Calculated properties

GGA-PBEsol gives wurtzite Ga0.75Sc0.25N with 16.7% Gd on the cation sublattice (stress-free, one quasi-random Ga28Sc12Gd8N48 cell) (remark: not checked against measurements) an a-axis lattice parameter of 3.394 Å and a c lattice parameter of 5.222 Å.
rev-vdW-DF2 gives the CH3C(CH)C(CH3)CHO adsorbate on Ru(10-15) (remark: this method missed its lab check) a formation energy E_f with respect to gaseous CH4, H2O and H2 of 3.87 eV.
r²SCAN-D4/SMD//B3LYP-D4 with no outer waters predicts that the aqueous-phase transformation of the distorted octahedral complex [TiF(OH)3(H2O)2] into the trigonal bipyramidal complex [TiF(OH)3(H2O)] (both singlets) (balanced by liquid water) (remark: not checked against measurements) has a ΔG°(25 °C) of -3.2 kJ mol⁻¹.
LAK gives Y2MgGe2 (P4/mbm, No. 127) (r2SCAN structure) a v_F (Fermi-surface average) of 5.42 ×10⁵ m/s.
transition-state theory on rev-vdW-DF2//r²SCAN+rVV10 predicts that the reaction Ge-H* + BCl3 → Ge-BCl2* + HCl (ligand exchange on a hydrogen-ended surface) on Ge(100)-(2×1):H, one H per surface dimer atom (1.28 nm² cell) (remark: not checked against measurements) has a log10 of the number of barrier crossings per second per free site from the gas at 1 Torr, 100 °C of -11.8, a log10 of the number of barrier crossings per second per free site from the gas at 1 Torr, 200 °C of -8.9, a log10 of the number of barrier crossings per second per free site from the gas at 1 Torr, 300 °C of -6.9, a log10 of the number of barrier crossings per second per free site from the gas at 1 Torr, 400 °C of -5.5, a log10 of the rate constant in s⁻¹ from the adsorbed state at 100 °C of -3.7 and a log10 of the rate constant in s⁻¹ from the adsorbed state at 200 °C of -0.1.
r²SCAN+rVV10 gives a Cl atom (bonded to Al; accepting an H bond from N) of intact adsorbed AlMe2Cl on NH2-terminated AlN(0001) with NH3 replacing NH2 on one in four of the top Al atoms (coverage 1.00 per nm²) (remark: the slab has an unscreened polarization field) a Cl-Al bond distance of 2.20 Å, a r(H···A) as hydrogen-bond acceptor from N–H of 2.42 Å and a z − z(top heavy atom of the adsorbate-free surface) of 2.8 Å.
PBEsol on r²SCAN geometries gives Al on Zn's site at the I2 stacking fault on (0001) in ZnO (P63mc) (charge +1) (remark: not checked against measurements) a dopant segregation energy at the site closest to the fault plane, taken from the side of the polar fault with the lower dopant energy, negative values meaning segregation is favored of 0.122 eV and a minimum segregation energy over sites near the planar fault, for the side of the polar fault on which the defect has the lower energy, negative if bound to the fault of 0.009 eV.
optB88-vdW//r²SCAN+rVV10 predicts that the reaction O-[C6H11]* + HfCl4 → O-HfCl3* + [C6H11]Cl at a full inhibitor layer of 3-hexyne (bound by hexyne + H* → C6H11*; 2.5 per nm²) on a-HfO2 (6.7 OH/nm²) (1.19 nm² cell) (remark: not checked against measurements; one patch of a glass that a learned potential made) has an E(adsorbed products) − E(separated reactants) of -0.97 eV.
RPBE predicts that N at the Σ5 (001) twist grain boundary in fcc Rh (one solute atom per 0.72 nm²) (remark: the same calculation in r2SCAN missed its lab check) has a solute binding energy at the most stable site relative to an interstitial site in bulk Rh, negative if bound of -0.71 eV.
r²SCAN with semicore states gives an O atom (bonded to 2 In, 1 Ga and 1 Zn at 1.85 to 2.31 Å) in a-InGaZnO4 cooled at a rate of 3 × 10¹² K/s (defect-free, quenched sample 4) (remark: such values missed their lab check; a learned potential made the glass) a nuclear quadrupole coupling constant C_Q of ¹⁷O of 2.58 MHz.
r²SCAN on r²SCAN+rVV10 geometries predicts that intact adsorbed EtCOOH on α-cristobalite SiO2(101) with 4.9 single silanols per nm² (coverage 0.61 per nm²) has a vacuum-level shift upon adsorption (vs. the adsorbate-free surface) of -0.22 eV.
harmonic transition-state theory on r²SCAN+rVV10//rev-vdW-DF2 gives WO2Cl2(a) + BH2(a) → WO2Cl(a) + BH2Cl(a) on a W(110) surface (remark: the same calculation in rev-vdW-DF2 missed its lab check on barriers; a pose with a barely broken bond is lower; an earlier saddle may be higher) a common logarithm of the rate constant of the forward reaction in s⁻¹ per site, at 200 °C and unit coverages of 4.2, a common logarithm of the rate constant of the forward reaction in s⁻¹ per site, at 300 °C and unit coverages of 5.6 and a common logarithm of the rate constant of the forward reaction in s⁻¹ per site, at 400 °C and unit coverages of 6.6.
r2SCAN meta-GGA predicts that an O atom (bonded to 1 In, 1 Ga and 3 Zn; to 1 In, 1 Ga and 2 Zn without the defect; 3.93 Å from the defect) at an O vacancy (charge 0; the missing O was bonded to 1 In, 1 Ga and 2 Zn; nearest metals Zn at 1.6 Å, In at 1.9 Å, Zn at 2.3 Å, Ga at 2.5 Å and Zn at 3.2 Å) in amorphous oxide with a metal composition of In:Ga:Zn = 1:1:2 (remark: not checked against measurements; a learned potential made the glass; it may ionize in a larger cell; includes a lasting rearrangement of the glass; with the core hole its sign may differ) has an initial-state ΔBE(O 1s) vs. the O mean in the defect-free film of 0.08 eV and a defect-induced initial-state shift in the O 1s binding energy of the same atom of 0.19 eV.
r²SCAN + Boltzmann transport with a constant mean free path gives Pd3Pb2Te2 (Pmmn, No. 59) (r2SCAN structure, axes a < c < b) (remark: not checked against measurements) an orbital MR (B ⊥ I, Bλ = 100 T nm, three-axis average) of 2.1 %, an orbital MR (B ⊥ I, Bλ = 1000 T nm, three-axis average) of 59 %, an orbital Δρ/ρ (B ∥ I, three-axis average, Bℓ = 100 T nm) of 1.0 % and an orbital Δρ/ρ (B ∥ I, three-axis average, Bℓ = 1000 T nm) of 16 %.
PBEsol ΔSCF on r²SCAN+rVV10 geometries predicts that a surface Si atom (bonded to 3 Si, and to Cl of the adsorbate; 1.5 Å below the adsorbate-free surface's top heavy atom) beside reacted AlCl3 (split into AlCl2F (with F from the slab, on F) and Cl (on Si)) on Si(100)-(2×1):F with F–Si–Si–F dimers (coverage 0.85 per nm²) (remark: its lab check passed, but had no case like this; other products may be lower) has a Si 2p3/2 binding energy (referenced to the vacuum level of the adsorbate-free surface, calibrated to one measured line) of 106.45 eV and a Si 2p3/2 BE shift from the substrate signal of 0.82 eV.
HSE06 on r²SCAN geometries gives an In atom (bonded to 6 O; 3.11 Å from the defect) at an O vacancy holding two H (charge +2; as one H on metal and a hydroxyl; the missing O was bonded to 2 In, 1 Ga and 1 Zn; nearest metals Ga at 1.8 Å, In at 2.2 Å, Zn at 2.5 Å, In at 2.5 Å and In at 3.6 Å) in amorphous In-Ga-Zn oxide (In:Ga:Zn = 2:3:1) (remark: such values missed their lab check, which had only other elements; a learned potential made the glass) a ¹¹⁵In quadrupolar coupling constant C_Q of 219 MHz.
HSE06-D3(BJ)//r²SCAN+rVV10 gives the etch step HF(g) → F (on 1 W) + H (on 1 O) (HF splitting its H-F bond, starting over W and O) on uncovered monoclinic WO3 (001) (1.08 nm² cell) (remark: not checked against measurements) a reactant adsorption energy before reaction (negative means binding) of -0.54 eV and a reaction energy ΔE_r from the isolated reactants to the product of -0.20 eV.
r²SCAN+rVV10//PBE0-D3(BJ) gives the gas-phase reaction CH3CH(CH3)CHC(CH3)CH3 → CH3C(CH3)CHC(CH3)CH3 + H (remark: not checked against measurements) a ΔH_rxn at 298 K of 323.0 kJ mol⁻¹.
harmonic transition-state theory on RPBE//rev-vdW-DF2 gives the reaction RuF4* → RuF3* + F* on Al-terminated RuAl(100) precovered with 5.6 CH3 per nm² (1.07 nm² cell) (remark: the layer rearranges into a higher form than its reference, and a lower one may exist) a log10 of the forward rate constant in s⁻¹ at 200 °C of 7.1, a log10 of the forward rate constant in s⁻¹ at 300 °C of 8.3, a log10 of the forward rate constant in s⁻¹ at 400 °C of 9.0 and a log10 of the reverse rate constant in s⁻¹ at 300 °C, per site at unit coverages of -4.6.
scalar-relativistic MP2 gives a pair of neutral Y and Ta atoms in vacuum (lowest electronic state found, relative to the separate atoms) (remark: not checked against measurements) a V(r = 0.9 Å) of 355.3 eV and a V(r = 1 Å) of 219.0 eV.
DD-PBE0 gives a-InGaZnO (In:Ga:Zn = 1:4:1) with one O atom replaced by N (at an O site originally bonded to Ga at 1.85 Å, Ga at 1.90 Å, Ga at 2.13 Å, Zn at 2.20 Å) (remark: a learned potential made the glass; not checked against measurements, and a related check on crystals missed; one site in one model) an O-vacancy filling reaction energy vs. ½N2 (q_empty = 0, q_filled = -1, E_F at CBM, favorable below zero) of -0.73 eV and an O-vacancy filling reaction energy vs. ½N2 (q_empty = +2, q_filled = -1, E_F at CBM, favorable below zero) of -1.85 eV.
PBEsol on rescaled r²SCAN geometries (VASP) predicts that Y on Au's site at the intrinsic stacking fault on (111) in Au (Fm-3m) (relative to its site in the bulk) (remark: not checked against measurements) has an E_seg (hexagonal stacking, 1.2 Å from the fault midplane) of -0.031 eV and an E_site at d = 3.6 Å from the fault center (cubic layer) of -0.023 eV.
CCSD(T)//ωB97X-D3(BJ) gives the gas-phase ion-pair formation e⁻ + Hf(NMe2)(OH) → Hf(NMe2)⁺ + OH⁻ + e⁻ (remark: not checked against measurements; spin-contaminated) a thermodynamic threshold (T = 0 K) of 9.85 eV.
PBE0-D3(BJ)//ωB97X-D3(BJ) predicts that electron-impact cracking of BCl(OH2) gas to BCl⁺ + H2O + 2e⁻ (remark: not checked against measurements) has a thermodynamic threshold (T = 0 K) of 9.84 eV.